PET-OMat-S+D3(BJ) (machine-learned potential) predicts that HfSnS2Se2 [Pm] has a GH of 17.72 GPa, a VRH Young's modulus of 45.08 GPa and a Hill-averaged Poisson ratio of 0.272.
PET-MAD-S 1.6 (machine-learned potential) predicts that HfScW2VMo [Cm] has a GH of 71.44 GPa, a VRH Young's modulus of 186.8 GPa, a largest normal-mode wavenumber at the simulation cell's Brillouin-zone center of 311.5 1/cm, a mixing energy relative to HfScW2Mo2 and HfScW2V2 in the Imm2 structure of -18.96 meV per atom, a Hill-averaged Poisson ratio of 0.307 and a longitudinal wave speed cL in a polycrystal of 4.725 km/s.